Calculated properties

Formula & Symmetry & Theory & Calculated Eg^dir [eV] & experiment \\
\hline
defect chalcopyrite CdIn2Te4 & I-4 & r²SCANh & 1.84 & smallest direct gap = 1.25 eV \\